Computed values

When SnMg5Y6 (Cmmm, no. 65) is calculated with DFT (r2SCAN), the unscreened plasma energy of free electrons is 2.70 eV, the least unscreened plasma energy over polarisations is 2.36 eV, the lowest plasmon is 11.92 eV, the plasmonic quality −ε1/ε2 at 633 nm is 0.12, the sunlight absorbed by an opaque piece is 45 % and the daylight through a 10 nm film is 27 %. When Sc4InC2Bi (P-6m2) is calculated with DFT (r2SCAN), the mean interband ε2 from 800 to 2500 nm is 25. When IrUSi (Pnma, no. 62) is calculated with DFT (r2SCAN), the states at the Fermi level per eV per atom of its element (U 6d) is 0.20, the states at the Fermi level per eV per atom of its element (U 5f) is 0.77, the states at the Fermi level per eV per atom of its element (Ir 5d) is 0.16 and the states at the Fermi level per eV per atom of its element (Si 3p) is 0.14. When Zn4MgSc (F-43m, no. 216) is calculated with DFT (r2SCAN), the states at the Fermi level per eV per atom of its element (Sc 3d) is 0.91 and the states at the Fermi level per eV per atom of its element (Zn 3d) is 0.008. We ran DFT (r2SCAN) on PdMnP (P4/nmm, no. 129) and found that its bulk modulus is 155 GPa. When BiSc6As2S3 (C2/m, no. 12) is calculated with DFT (r2SCAN), the bulk modulus is 88 GPa. When Sr2SiS4 (P2_1/m, no. 11) is calculated with DFT (r2SCAN), the elastic constant (C11) is 70.4 GPa, the elastic constant (C12) is 19.8 GPa, the elastic constant (C13) is 30.9 GPa, the elastic constant (C22) is 64.7 GPa, the elastic constant (C23) is 20.1 GPa and the elastic constant (C33) is 71.9 GPa. We ran r²SCAN+rVV10 on CaSO4·2H2O (C2/c, no. 15) and found that its bulk over shear modulus is 2.69, its longitudinal sound speed is 5.67 km/s, its transverse sound speed is 2.83 km/s, its mean sound speed is 3.17 km/s, its Debye temperature is 439 K and its minimum lattice thermal conductivity is 1.4 W/(m K). Experiment gives it a longitudinal speed of sound of 5.8 km/s (gypsum, polycrystal, pore-free evaporite rock, mean value) and a transverse speed of sound of 2.37 km/s (gypsum, polycrystal, 293 K). We ran DFT (r2SCAN) on NiCrCaP2 (I-4m2, no. 119) and found that its mean interband ε2 from 800 to 2500 nm is 20. We ran r²SCAN+rVV10 on C4H8ClLiO2 (P2_12_12_1, no. 19) and found that its mean Bader basin volume (Li) is 3.3 Å³, its mean Bader basin volume (H) is 6.4 Å³, its mean Bader basin volume (C) is 7.5 Å³, its mean Bader basin volume (O) is 13.7 Å³ and its mean Bader basin volume (Cl) is 35.4 Å³. When GaIn2Pd2Ba (P4/mmm, no. 123) is calculated with DFT (r2SCAN), the calculated band gap is 0.0 eV. When SnAuMg3 (Pmma, no. 51) is calculated with DFT (r2SCAN), the reflectance (450 nm) is 76 %, the reflectance (550 nm) is 74 %, the reflectance (633 nm) is 72 % and the reflectance (650 nm) is 71 %.